Within MACE-MPA-0 (machine-learned potential), a neutral bismuth vacancy (VBi) (12-fold site) in tetragonal Ba2GeBi5 [I4mm, no. 107] (32-atom supercell, elemental reference states) is found to have a formation energy of 0.3 eV. A neutral aluminum vacancy (VAl) (next to 3 N and 1 P) in monoclinic In2Al2N3P [Pm, no. 6] (32-atom supercell, elemental reference states) was studied in MACE-MPA-0 (machine-learned potential), where its formation energy equals 2.8 eV. A neutral H interstitial in Tl2HgSiTe4 [I-42m] (32-atom cell, from the pure elements) was studied in HSE06 hybrid DFT (remark: doubtful: it includes the strain energy of another functional's geometry), where its formation energy equals 1.0 eV. A neutral cobalt vacancy (VCo) in tetragonal Mo2CoNi intermetallic [P4/mmm, no. 123] (32-atom supercell, elemental reference states) was studied in PET-OMat-S (machine-learned potential), where its formation energy equals 2.1 eV. A neutral titanium vacancy (VTi) (site 2 of 3) in monoclinic zirconium tantalum titanium silicide Zr3Ta2Ti3Si8 [Pm, no. 6] (32-atom supercell, elemental reference states) was studied in HSE06 hybrid DFT (remark: doubtful: it includes the strain energy of another functional's geometry), where its formation energy equals 2.9 eV. Within PET-OMAD-S (machine-learned potential), a neutral lithium vacancy (VLi) in orthorhombic ordered Na0.75Li0.25I [Cmmm, no. 65] (32-atom supercell, elemental reference states) is found to have a formation energy of 2.7 eV. Within SevenNet-0 (machine-learned potential), a neutral aluminum vacancy (VAl) (site 1 of 4) in monoclinic Rh2Ni5Al7 intermetallic [P2/m, no. 10] (28-atom supercell, elemental reference states) is found to have a formation energy of 1.9 eV. Within optB88-vdW, a neutral magnesium antisite on the platinum site (MgPt) (site 3 of 5) in tetragonal Mg3Pt12Ag intermetallic [P4/mmm, no. 123] (32-atom supercell, elemental reference states) (remark: doubtful: it includes the strain energy of another functional's geometry) is found to have a formation energy of -0.6 eV. Within r²SCAN+D3(BJ), neutral interstitial sulfur (S_i) in monoclinic ordered MoS1.25Te0.75 [Pm, no. 6] (24-atom supercell, elemental reference states) is found to have a formation energy of 0.7 eV. A neutral carbon vacancy (VC) in rhombohedral yttrium tin carbide Y2SnC [R-3m, no. 166] (28-atom supercell, elemental reference states) was studied in r2SCAN meta-GGA, where its formation energy equals 1.5 eV. A neutral scandium antisite on the silver site (ScAg) (next to 11 Ag and 1 Sc) in tetragonal ScAg8 intermetallic [I4/mmm, no. 139] (27-atom host supercell, Ag-rich regime) was studied in OFR2 (remark: doubtful: it includes the strain energy of another functional's geometry), where its formation energy equals 0.0 eV. Within HSE06 hybrid DFT, neutral interstitial oxygen (O_i) in monoclinic Sr2CuP2O8 [C2/m, no. 12] (26-atom supercell, elemental reference states) (remark: not the ground state) is found to have a formation energy of 1.8 eV. Within HSE06 hybrid DFT, a neutral titanium vacancy (VTi) in tetragonal TiMo2Pt intermetallic [P4_2/mmc, no. 131] (32-atom supercell, elemental reference states) (remark: doubtful: it includes the strain energy of another functional's geometry) is found to have a formation energy of 2.5 eV. A neutral lanthanum antisite on the antimony site (LaSb) in monoclinic lanthanum gallium antimonide La4GaSb [C2/c, no. 15] (24-atom supercell, elemental reference states) was studied in optB88-vdW (remark: doubtful: it includes the strain energy of another functional's geometry), where its formation energy equals 3.1 eV. Neutral interstitial oxygen (O_i) in orthorhombic yttrium copper oxide YCuO3 [Pnma, no. 62] (40-atom supercell, elemental reference states) was studied in r²SCAN+D3(BJ), where its formation energy equals 1.8 eV. Within DFT (PBEsol), a neutral arsenic vacancy (VAs) (site 6 of 6) in rhombohedral Al7As6Sb [R3m, no. 160] (42-atom supercell, elemental reference states) is found to have a formation energy of 3.3 eV.